formula  symmetry  system  method  result
lanthanum(III) formate (La(HCO2)3)  R3m, rhombohedral  gap: G0W0  G0W0@r2SCAN  computed least direct gap by G0W0, before the exciton 8.13 eV
ordered Sc3.5In1.5N  Cmmm, orthorhombic  -  r²SCAN  energy of formation -1.1 eV per atom
Ga5Ca  P6/mmm, hexagonal  (21-31) face  r2SCAN+rVV10  surface energy 0.7 J/m²
SbAsSe3  P2_1/c, monoclinic  -  HSE06+D3  energy of formation -0.2 eV per atom